Computed values

Hf1 Ni2 Rh1 (P4/mmm); PBEsol; shear modulus 102 GPa; Young's modulus 264 GPa
Si2BP (I-42d); r2SCAN; shear modulus 106 GPa; Young's modulus 247 GPa
Cu1 Er1 Ge1 (P6$_{3}$mc); r2SCAN; shear modulus 64 GPa; Young's modulus 157 GPa
Al2 O4 V1 (Imma); r2SCAN+U; shear modulus 111 GPa; Young's modulus 285 GPa
Al1 N2 Zr4 (Cmcm); r2SCAN; shear modulus 99 GPa; Young's modulus 249 GPa
breyite (CaSiO$_{3}$) (P$\bar{1}$); r2SCAN; shear modulus 43 GPa; Young's modulus 110 GPa
Co4 Ir5 (Immm); r2SCAN; shear modulus 137 GPa; Young's modulus 354 GPa
Sb1 Ti6 Zn1 (Pm$\bar{3}$); PBEsol; shear modulus 57 GPa; Young's modulus 147 GPa
ZnAu2F8 (P21/c); r2SCAN+rVV10; shear modulus 18 GPa; Young's modulus 46 GPa
Ca1 Ge2 Rh2 (I4/mmm); LDA; shear modulus 65 GPa; Young's modulus 167 GPa
C1 Sn1 Zr3 (Pm$\bar{3}$m); r2SCAN+rVV10; shear modulus 24 GPa; Young's modulus 68 GPa
Ca3 Ge3 Pd1 (C2/m); r2SCAN; shear modulus 40 GPa; Young's modulus 99 GPa
antiperovskite Sc3InN (Pm-3m); r2SCAN+rVV10; shear modulus 92 GPa; Young's modulus 217 GPa
Ta1 W3 (Immm); r2SCAN; shear modulus 131 GPa; Young's modulus 342 GPa
Au1 Cu8 Ga7 O16 (P1); r2SCAN; shear modulus 30 GPa; Young's modulus 79 GPa
As3 Ga5 Te3 (Cm); r2SCAN+rVV10; shear modulus 33 GPa; Young's modulus 83 GPa
Ba1 Se4 Tm2 (Pnma); r2SCAN+rVV10; shear modulus 33 GPa; Young's modulus 84 GPa
Mo1 Nb1 (Cmmm); r2SCAN; shear modulus 72 GPa; Young's modulus 194 GPa
Ag1 In1 Pt2 (P4/mmm); r2SCAN; shear modulus 58 GPa; Young's modulus 156 GPa
Au1 Sb1 Sn1 (P2$_{1}$3), spin polarization neglected; r2SCAN+rVV10; shear modulus 28 GPa; Young's modulus 75.6 GPa
Rh1 Sn2 (Cmce); r2SCAN+rVV10; shear modulus 54 GPa; Young's modulus 141 GPa
Nb1 Se4 (P4/mcc); r2SCAN+rVV10; shear modulus 42 GPa; Young's modulus 102 GPa
C4 K1 N4 Tl1 (I4$_{1}$/a); r2SCAN+rVV10; shear modulus 5 GPa; Young's modulus 14 GPa
Sr3Ga3N5 (P-1); r2SCAN+rVV10; shear modulus 50 GPa; Young's modulus 129 GPa